Computed values

Formula, Case, Theory, Remark, Result
monoclinic polymorph of ZrO₂ (space group P21/c), "on a (001) polar-phase template at -1% epitaxial strain, each phase in its own minimum-energy orientation", LDA, not checked against measurements, "average low-frequency dielectric constant at constant strain 19.0; static ε_zz at fixed strain, z along the film normal, the long axis along z and the twofold axis normal to z 15.8; tr(ε_∞)/3 5.33; minimum principal value of the static relative permittivity tensor at fixed strain 15.6; intermediate principal low-frequency dielectric constant at constant strain, ionic plus electronic 20.0; largest principal low-frequency dielectric constant, clamped (fixed strain) 21.3"
monoclinic hafnia, "Te(O) center, O site with 4 Hf ligands, mean bond length 2.20 Å, net spin moment 0 μB when the charge is +6 and 1 μB when it is +5", HISS, "it has rearranged away from the named sites; one charge is never the lowest (negative U); an unsure charge correction; one vibration describes it poorly; such barriers missed their lab check, and real ones can be far lower", Marcus barrier for conduction-band electron capture by the +6 charge state 0.77 eV
"germanium Ge-Ge bond oxidation (aqueous, oxidizer H₂O₂, cluster model Ge(OH)₃-GeH₃)", "extra explicit H2O: 3, etchant: 1 mol/L, path: alternative to lowest found, mechanism: multistep oxidation", ωB97M-V/SMD//B3LYP-D4, "this method missed its lab check; probably too high, as this functional overestimates saddles with a long O-O bond; ωB97M-V's barriers for Ge and SiGe are far above those from measured etch rates", "ΔG‡(25 °C, largest rise from reactants or any earlier minimum) 148.6 kJ/mol"
Ir(111) clean surface, "reaction H2O → OH* + H* (dissociative adsorption), A = 1.02 nm² per surface cell", transition-state theory on rev-vdW-DF2//r2SCAN+rVV10, r2SCAN+rVV10 missed its lab check on barriers, "log10 of the number of barrier crossings per second per free site from the gas at 1 Torr, 100 °C -1.1; log10 of the number of barrier crossings per second per free site from the gas at 1 Torr, 200 °C -0.4; log10 of the number of barrier crossings per second per free site from the gas at 1 Torr, 300 °C 0.1; log10 of the number of barrier crossings per second per free site from the gas at 1 Torr, 400 °C 0.5; log10 k (s⁻¹) for barrier crossing from the adsorbed state, 100 °C 3.2; log10 k (s⁻¹) for barrier crossing from the adsorbed state, 200 °C 5.1"